Within DFT-LDA, magnesium replacing zinc (MgZn) in NiZnAs (nickel zinc arsenide) (space group #216) (1 in 8) (remark: doubtful: it includes the strain energy of another functional's geometry) is found to have a ΔE$_{sub}$ of -0.56 eV.

Within HSE06 hybrid DFT, Nb substituting for Ta in Ti3TaIn2 (space group P4/mmm) (1 in 4) is found to have a ΔE$_{sub}$ of -0.09 eV.

Ag substituting for Au in BaMg2Au2 (space group I4/mmm) (1 in 10) was studied in r²SCAN+rVV10, where its ΔE$_{sub}$ equals 1.08 eV.

Within r2SCAN meta-GGA, tungsten replacing silicon (WSi) (4-fold site) in Pt$_{2}$Si$_{3}$ (platinum silicide) (space group #194) (1 in 18) is found to have a ΔE$_{sub}$ of 2.56 eV.

Within HSE06 hybrid DFT, mercury replacing aluminum (HgAl) in C38-type manganese aluminum germanide (1 in 8) (remark: doubtful) is found to have a ΔE$_{sub}$ of 0.56 eV.

Zn substituting for Ag in Cr2AgS4 (space group I41/amd) (1 in 4) was studied in SevenNet-l3i5 (machine-learned potential), where its ΔE$_{sub}$ equals -1.62 eV.

Indium replacing magnesium (InMg) (4-fold site) in Mg$_{3}$BN$_{3}$ (magnesium boron nitride) (space group #123) (1 in 24) was studied in DFT (PBEsol), where its ΔE$_{sub}$ equals 2.29 eV.

Scandium replacing magnesium (Sc$_{\mathrm{Mg}}$) in MgVI$_{4}$ (magnesium vanadium iodide) (space group #166) (1 in 4) was studied in rVV10, where its ΔE$_{sub}$ equals 0.11 eV.

Silicon replacing nitrogen (SiN) (6-fold site) in LaTaN$_{2}$O (space group #42) (1 in 16) was studied in N12 (remark: doubtful: it includes the strain energy of another functional's geometry), where its ΔE$_{sub}$ equals 5.50 eV.

Si substituting for Pt in Pt (space group Fm-3m) (1 in 27) was studied in optB86b-vdW (remark: doubtful: it includes the strain energy of another functional's geometry), where its ΔE$_{sub}$ equals -1.26 eV.

Platinum replacing zinc (PtZn) in ilmenite-type zinc metagermanate (space group #148) (1 in 8) was studied in DFT-LDA (remark: doubtful: it includes the strain energy of another functional's geometry), where its ΔE$_{sub}$ equals 5.42 eV.

Within DFT (PBEsol), gallium replacing boron (GaB) in Sr$_{2}$Pt$_{6}$BSb (space group #166) (1 in 4) (remark: doubtful) is found to have a ΔE$_{sub}$ of 1.51 eV.